r²SCAN+U predicts that orthorhombic perovskite CaMnO₃ (remark: without LO-TO splitting) has a highest Γ-point phonon frequency of 764 cm-1.
r²SCAN+SOC predicts that holes in RhSbO4 (I41md) (remark: The undoped crystal's own electrons and holes change the coefficient by 10 μV/K or more up to 10¹⁸ per cm³ at 600 K and up to 10²⁰ at 900 K, and the second set's often at heavier doping and lower temperature too. Those values, of which some even have their sign reversed, hang on the gap, and on giving electrons and holes the same relaxation time. r2SCAN usually makes a gap too narrow. HSE06 gives these bands a gap of 1.98 eV) has a maximum PF/τ at room temperature of 15 ×10¹⁰ W/(m K² s), a maximum PF/τ at 600 K of 19 ×10¹⁰ W/(m K² s) and a maximum PF/τ at 900 K of 20 ×10¹⁰ W/(m K² s).
DFT (r2SCAN) predicts that LiInRh₄O₈ (F-43m, no. 216) has an enthalpy of formation of -1.2 eV atom⁻¹.
r²SCAN+rVV10 predicts that MgZnTe₂ (Cm, no. 8) (absolute temperature 300 K) has a lattice thermal conductivity along the a axis of 8.4 W m⁻¹ K⁻¹, a lattice thermal conductivity κ_l in the b direction of 9.2 W m⁻¹ K⁻¹ and a lattice thermal conductivity along [001] of 8.0 W m⁻¹ K⁻¹.
DFT (r2SCAN) predicts that GaCrSe3 (Pnma) has a specific heat capacity at constant volume c_V (T = 298 K) of 0.325 J/(g K).
DFT (r2SCAN) predicts that scheelite CaCrO₄ (absolute temperature 300 K) has a lattice thermal conductivity along the a axis of 3.8 W m⁻¹ K⁻¹, a lattice thermal conductivity κ_l in the b direction of 3.8 W m⁻¹ K⁻¹ and a lattice thermal conductivity along [001] of 2.7 W m⁻¹ K⁻¹.
DFT (r2SCAN) gives orthorhombic SrSnO₃ (Pnma, no. 62) a root-mean-square displacement of Sr along one axis at 298 K of 0.082 Å, a root-mean-square displacement of Sn along one axis at 298 K of 0.053 Å and a root-mean-square displacement of O along one axis at 298 K of 0.087 Å.
DFT (r2SCAN) predicts that MgCd₄O₅ (I-4, no. 82) has a mean vibrational wavenumber of the Mg sublattice of 348 cm-1, a mean vibrational wavenumber of the Cd sublattice of 119 cm-1 and a mean vibrational wavenumber of the O sublattice of 406 cm-1.
DFT (r2SCAN) predicts that ZnBeSe2 (Pna21) (remark: signs depend on the cell's orientation) has a Pockels tensor component r33 (electronic part) of 1.55 pm/V, a Pockels tensor component r23 (electronic part) of -0.64 pm/V, a Pockels tensor component r42 (electronic part) of -0.63 pm/V, a Pockels tensor component r51 (electronic part) of -0.53 pm/V and a Pockels tensor component r13 (electronic part) of -0.55 pm/V.
DFT (r2SCAN) gives CeScS₃ (Pnma, no. 62) an energy above the convex hull of 0.0 meV/atom, a cohesive energy of 5.71 eV atom⁻¹ and a crystallographic density D_x of 4.15 g cm⁻³.
HSE06+SOC predicts that hole-type charge carriers in Hf₃SnO₈ (P2, no. 3) has a S at carrier concentration 1e+18 cm⁻³ and T = 600 K of 840 μV K⁻¹, a S at carrier concentration 1e+19 cm⁻³ and T = 600 K of 642 μV K⁻¹, a S at carrier concentration 1e+20 cm⁻³ and T = 600 K of 444 μV K⁻¹ and a S at carrier concentration 1e+21 cm⁻³ and T = 600 K of 250 μV K⁻¹.
PBEsol+SOC gives VWMo (I4mm, no. 107) a (1/ρ)(dρ/dT) at room temperature of 0.39 % per K, a resistivity ρ at T = 77 K of 0.42 uOhm cm, a 300 K resistivity of a 8 nm line along the most conductive of the three axes of 15 uOhm cm, a current-weighted average electron MFP ⟨ℓ⟩ at room temperature of 22 nm, a Drude momentum relaxation time at room temperature of 25 fs and a Wiedemann–Franz electronic thermal conductivity at room temperature of 180 W m⁻¹ K⁻¹.